Zr2CrHf2Mn (space group Cmcm) / HSE (remark: doubtful: it relaxed to a cell whose proportions differ from the given one's by over 8%) / theoretical band gap: 0.00 eV